First-principles data

The (10-10) surface of Cr3AlC2 [P63/mmc] was studied in r²SCAN (remark: on (10−10), O next to Cr, H to Al and Cr), where its Ea(H2O* dissociation, r2SCAN) equals 0.70 eV, its H2O dissociation barrier starting from the gas-phase molecule at the r2SCAN level equals 0.05 eV and its r2SCAN transition-state energy for H2O dissociation equals 0.048 eV.
A (100) slab of GaNb6Ta [Pm-3, #200] was studied in r²SCAN (remark: on the Nb2Ga side of (100), next to Nb), where its Ea(H2O* dissociation, r2SCAN) equals 0.30 eV, its adsorption energy ΔE_ads of H2O dissociated into neighboring fragments, calculated with r2SCAN equals -2.67 eV and its r2SCAN transition-state energy for H2O dissociation equals -0.626 eV.